DFT results

According to PBE, α-Rh2O3 (+1% biaxial strain in the (0001) plane) has a relative change in the (0001) interplanar spacing of -1.208 %. At the r2SCAN level, SrAl2TiO6 (R32, rhombohedral) (at 3 GPa) shows a cell volume per atom of 9.9 A^3/atom. According to HSE06, LaVO3 (Pm-3m, cubic) (at 2 GPa) has a magnetic moment of 0.40 μ_B/atom. According to PBE+D3(BJ), WMoS4 (R3m) (+0.75% biaxial strain in the (0001) plane) has a relative change in the (0001) interplanar spacing of -0.382 %.